DFT results

* Ta2O5 (C2/m): r2SCAN electron mass (at 2° from c) 0.29 m_e, electron mass (along b) 0.40 m_e, electron mass (at 2° from the normal to the bc plane) 3.9 m_e
* C32H20N4 (P-1): r²SCAN+rVV10 volume 10.0 Å³ per atom
* P4O6S4 (I-4c2): r²SCAN+rVV10 bulk modulus 10 GPa
* RbSO2Br (Pmmn): r²SCAN+rVV10 nearest neighbours (S–O) 1.47 Å, nearest neighbours (S–Br) 2.86 Å, nearest neighbours (Rb–O) 3.02 Å
* La2IrZn5 (Cmcm): r2SCAN nearest neighbours (Zn–Zn) 2.50 Å, nearest neighbours (Ir–Zn) 2.55 Å, nearest neighbours (La–Ir) 3.04 Å
* Ti3CrPd12 (P4/mmm): r2SCAN net moment 0.00 μB per atom
* Sc3PdPt2Ga3 (P-62m): r2SCAN wavelength (dip in reflectance) 440 nm, reflectance (dip in reflectance) 45 %
* Rb2LiInAs2 (Ibam): r²SCAN+rVV10 quadrupole coupling size (Li) 0.077 MHz, highest NQR line (Li) 0.043 MHz, field gradient Vzz (In) -1.73 ×10²¹ V/m², field gradient's asymmetry (In) 0.91, quadrupole coupling size (In) 32.2 MHz, highest NQR line (In) 5.00 MHz
* C18H24CuN6O6 (P-1): r²SCAN+rVV10 mean electron mass 32.00 electron masses
* Na3Mn2PuSe6 (C2/m): HSE06 calculated band gap 0.00 eV
* NaLi2TiCl6 (P1): r²SCAN+U net moment 0.10 μB per atom
* Hf2PdPt (Amm2): r2SCAN (remark: metallic, and in good metals electrons carry most of the heat) bulk over shear modulus 3.49, longitudinal sound speed 4.06 km/s, transverse sound speed 1.85 km/s, mean sound speed 2.08 km/s, Debye temperature 234 K, minimum lattice thermal conductivity 0.62 W/(m K)
* AuInS2 (R-3m): r2SCAN mean Bader charge (Au) 0.18 e, mean Bader charge (In) 1.45 e, mean Bader charge (S) -0.81 e
* BaAg2SiTe2S2 (C2): r²SCAN+rVV10 shifted to the HSE06 gap refractive index at 589 nm (at 8° from a) 2.70, refractive index at 589 nm (along b) 3.02, refractive index at 589 nm (nearly perpendicular to the ab plane) 3.04
* rubidium tetraiodozincate (Rb2ZnI4) (P21/m): r²SCAN+rVV10 bulk modulus 12 GPa
* Hf4Co2Al5 (P2/m): r2SCAN volume 17.3 Å³ per atom